Computed values

crystal & space group & system & theory & remark & result \\
\hline
Zr$_{2}$Hf$_{2}$C$_{3}$N & R3m & uniaxial strain ∥ [0001]: +3% & GGA-PBEsol & - & mean density of states in a window of roughly ±0.2 eV centred on E$_{F}$ 0.174 states/eV per atom; strain-induced change in total energy 14.30 meV/atom; stress along the uniaxial loading direction (positive for tension) 12.64 GPa \\
NaCrWS4 & P2/m & - & GGA-PBE & - & mean density of states in a window of roughly ±0.2 eV centred on E$_{F}$ 0.278 states/eV per atom; spin polarization ratio near the Fermi energy -47.77 %; largest on-site spin moment 2.419 μB \\
CdAg$_{2}$Sc & Fm-3m & - & WC & - & mean density of states in a window of roughly ±0.2 eV centred on E$_{F}$ 0.631 states/eV per atom; Fermi velocity averaged over the Fermi surface 5.173 10⁵ m/s \\
NbReTe$_{4}$ & P3m1 & 6 GPa & RPBE & - & mean density of states in a window of roughly ±0.2 eV centred on E$_{F}$ 0.560 states/eV per atom \\
CoFe & Pm-3m & keeping the FePd lattice & GGA-PBEsol & doubtful & mean density of states in a window of roughly ±0.2 eV centred on E$_{F}$ 0.593 states/eV per atom; spin polarization ratio near the Fermi energy -43.44 % \\
TiS$_{2}$ & P-3m1 & uniaxial strain ∥ [11-20]: +0.75% & DFT-LDA & doubtful & mean density of states in a window of roughly ±0.2 eV centred on E$_{F}$ 0.202 states/eV per atom \\
TaNbTe4 & P-6m2 & -1% biaxial strain in the (0001) plane & DFT-LDA & - & mean density of states in a window of roughly ±0.2 eV centred on E$_{F}$ 0.992 states/eV per atom \\
GaIr$_{2}$Sb & P-6m2 & under +4.5% shear between [11-20] and [1-100] & SCAN & - & mean density of states in a window of roughly ±0.2 eV centred on E$_{F}$ 0.377 states/eV per atom; Fermi velocity averaged over the Fermi surface 7.734 10⁵ m/s \\
InNbS2Se2 & Pm & +0.75% uniaxial strain along [001] & PBE+D3(BJ) & - & mean density of states in a window of roughly ±0.2 eV centred on E$_{F}$ 0.249 states/eV per atom; strain-induced change in total energy 0.210 meV/atom; stress along the uniaxial loading direction (positive for tension) 0.435 GPa \\
ReV$_{2}$NbZr$_{2}$ & C2/m & biaxially strained by +3% in the (010) plane & MS2 & - & mean density of states in a window of roughly ±0.2 eV centred on E$_{F}$ 1.104 states/eV per atom \\
Sb$_{4}$P$_{3}$Cl$_{3}$ & Cm & - & DFT-LDA & - & mean density of states in a window of roughly ±0.2 eV centred on E$_{F}$ 0.424 states/eV per atom \\
SnCdAg$_{2}$ & P3m1 & - & GGA-PBEsol & - & mean density of states in a window of roughly ±0.2 eV centred on E$_{F}$ 0.352 states/eV per atom; Fermi velocity averaged over the Fermi surface 8.851 10⁵ m/s \\
NiPtV & Pmmm & biaxially strained by +3% in the (001) plane & WC & - & mean density of states in a window of roughly ±0.2 eV centred on E$_{F}$ 0.895 states/eV per atom \\
CuMnTe$_{2}$ & P-3m1 & under +4.5% shear between [11-20] and [0001] & GGA-PBE & - & mean density of states in a window of roughly ±0.2 eV centred on E$_{F}$ 0.461 states/eV per atom; Fermi velocity averaged over the Fermi surface 4.896 10⁵ m/s; spin polarization ratio near the Fermi energy 28.59 %; largest on-site spin moment 3.842 μB; strain-induced change in total energy 2.132 meV/atom; shear stress σ$_{s}$ 0.678 GPa \\
MoNbS$_{4}$ & - & sheet, uniaxial ΔL/L$_{0}$ = +1% along the in-plane direction orthogonal to a shortest lattice vector & PW91 & - & mean density of states in a window of roughly ±0.2 eV centred on E$_{F}$ 0.489 states/eV per atom; strain-induced change in total energy 0.899 meV/atom; uniaxial stress (tension positive) 1.046 N/m \\
CuGaSSe & P-3m1 & - & PBE+D3(BJ) & - & mean density of states in a window of roughly ±0.2 eV centred on E$_{F}$ 0.439 states/eV per atom \\